{"formula": "MgAl3", "sg": "Pm-3m", "xc": "r²SCAN", "wavelength (dip in reflectance) [nm]": 740, "reflectance (dip in reflectance) [%]": 69}
{"formula": "tetragonal CaSi2", "xc": "r²SCAN", "wavelength (dip in reflectance) [nm]": 500, "reflectance (dip in reflectance) [%]": 38}
{"formula": "Hf5NbRh4", "sg": "P4/mmm", "xc": "r²SCAN", "wavelength (dip in reflectance) [nm]": 420, "reflectance (dip in reflectance) [%]": 38}
{"formula": "Sc5NiPd2", "sg": "Pbam", "xc": "r²SCAN", "wavelength (dip in reflectance) [nm]": 410, "reflectance (dip in reflectance) [%]": 40}